DFT results

[optB88-vdW//rev-vdW-DF2] cleavage of oxygen from surface-bound MoOBr3, with MoBr3 and O both staying adsorbed, on Mo3Si(110) terminated by silicon (remark: this method puts whole depositions too far uphill): reaction energy (each species adsorbed separately) = -0.12 eV
[r2SCAN+rVV10//rev-vdW-DF2] the reaction NHNH* → NHN* + H* on Mo(111) (remark: not checked against measurements): reaction energy (each species adsorbed separately) = -0.52 eV
[rev-vdW-DF2] decomposition of HfNF* into HfF* and N* over Hf/N-terminated HfN(100) (remark: this method puts whole depositions too far uphill; the program warned about an electronic state): reaction energy (each species adsorbed separately) = 2.92 eV
[r2SCAN+rVV10//rev-vdW-DF2] the reaction CH3C(O)NCH2* + O* → CH3C(O)NCH* + OH* on Ru(10-15) (remark: not checked against measurements): reaction energy (each species adsorbed separately) = 0.40 eV
[ωB97M-V//r2SCAN+rVV10] methylated a-SiO2 slab modeling SiOCH, bearing 2.8 Si-CH3 groups and 1.4 OH groups per nm², reaction O-H* + Ru(EtCp)2 → O-Ru(EtCp)* + EtCpH (Ru(EtCp)2 = bis(ethylcyclopentadienyl)ruthenium) at a full inhibitor layer of bis(dimethylamino)dimethylsilane (bound by SiMe2(NMe2)2 + H* → SiC4H12N* + C2H7N; 0.7 per nm²), supercell area of 1.45 nm² (remark: not checked against measurements; one patch of a glass that a learned potential made; the slab may have a lower form): reaction energy (from the separated reactants to the adsorbed products) = 1.08 eV, reaction energy (from the separated reactants to the separated products) = 2.39 eV
[ωB97M-V//r2SCAN+rVV10] non-crystalline HfO2 with 6.7 surface OH groups per square nanometer, reaction [C4H12NSi]* + Ru(tmm)(CO)3 → [C4H12NSi]Ru(tmm)(CO)2* + CO (Ru(tmm)(CO)3 = tricarbonyl(trimethylenemethane)ruthenium) at a full inhibitor layer of bis(dimethylamino)dimethylsilane (bound by SiMe2(NMe2)2 + H* → SiC4H12N* + C2H7N; 1.7 per nm²), less one molecule per cell,, supercell area of 1.19 nm² (remark: not checked against measurements; one patch of a glass that a learned potential made): reaction energy (from the separated reactants to the adsorbed products) = 0.19 eV, reaction energy (from the separated reactants to the separated products) = 0.65 eV
[r2SCAN+rVV10//rev-vdW-DF2] dissociation of adsorbed CH3CH2CH2 into adsorbed CH3CH2CH and H on Rh(111) (remark: not checked against measurements; the slab's lower magnetic state isn't used): reaction energy (each species adsorbed separately) = -0.45 eV
[optB88-vdW//rev-vdW-DF2] the reaction TiI4* + AlH2* → AlH2I* + TiI3* on Al-terminated Al3Ti(110) (remark: this method puts whole depositions too far uphill): reaction energy (each species adsorbed separately) = -0.26 eV
[HSE06-D3(BJ)//r2SCAN+rVV10] beta-Si3N4 (0001) with 6.0 OH and 6.0 NH groups per nm², reaction Ru(dmbd)(CO)3 → Ru(dmbd)(CO)2* + CO (Ru(dmbd)(CO)3 = tricarbonyl(2,3-dimethylbutadiene)ruthenium), supercell area of 1.50 nm² (remark: not checked against measurements; the slab has a lower form): reaction energy (from the separated reactants to the adsorbed products) = 0.62 eV, reaction energy (from the separated reactants to the separated products) = 0.80 eV, desorption energy of the gaseous product = 0.17 eV
[RPBE//rev-vdW-DF2] the reaction Mo((CH3)3CN)2(N(CH3)2)2(NH)* + H* → Mo((CH3)3CN)2(N(CH3)2)(NH)* + HN(CH3)2* on Mo/N-terminated β-Mo2N(001) (remark: this method puts whole depositions too far uphill; the program warned about an electronic state): reaction energy (each species adsorbed separately) = -1.50 eV
[r2SCAN+rVV10//rev-vdW-DF2] SiH3SiH2SiH2(a) → SiH2SiH2(a) + SiH3(a) on the Si-terminated (111) surface of TiSi2 with the C54 structure (remark: not checked against measurements): reaction energy (each species adsorbed separately) = -0.12 eV
[r2SCAN+rVV10//rev-vdW-DF2] dissociation of adsorbed CH3CH2I into adsorbed C2H5 and I on Co(0001) (remark: not checked against measurements): reaction energy (each species adsorbed separately) = -1.60 eV
[rev-vdW-DF2//r2SCAN+rVV10] TiN(111) capped by 1 ML O in the next-layer N positions, with one in three O bearing H, reaction O-H* + HfCp2Me2 → O-Hf(C5H5)2Me* + CH4 (HfCp2Me2 = bis(cyclopentadienyl)dimethylhafnium), supercell area of 0.93 nm² (remark: not checked against measurements): reaction energy (from the separated reactants to the separated products) = -1.69 eV
[RPBE//rev-vdW-DF2] decomposition of adsorbed W(CH3)3(CH) to adsorbed W(CH3)2(CH) and adsorbed CH3 on the W(110) surface (remark: this method puts whole depositions too far uphill): reaction energy (each species adsorbed separately) = -0.71 eV
[ωB97M-V//r2SCAN+rVV10] non-crystalline Ta2O5 with 4.7 surface OH groups per square nanometer, reaction [C4H9S]* + HfCl4 → Cl* + [C4H9S]HfCl3 at a full inhibitor layer of butanethiol (bound by BuSH + OH* → C4H9S* + H2O; 3.1 per nm²), supercell area of 1.27 nm² (remark: not checked against measurements; in the adsorbed product the ligand only bridges to the surface; one patch of a glass that a learned potential made; the slab has a lower form): reaction energy (from the separated reactants to the adsorbed products) = -1.09 eV
[r2SCAN+rVV10//rev-vdW-DF2] *CH3C(O)CHCCHCH + *O → *CH3C(O)CHCCHC + *OH on Ir(111) (remark: not checked against measurements): reaction energy (each species adsorbed separately) = 0.30 eV